Ti2N [P42/mnm], vacancy-mediated rhenium diffusion, on Ti's site, paired with a vacancy of Ti | r²SCAN | magnetic moment of Re in the lowest-energy state: 0 Bohr magnetons | relaxation volume in the lowest-energy state: -5.7 Å³ | d_min(Re-N) in the lowest-energy configuration: 2.05 Å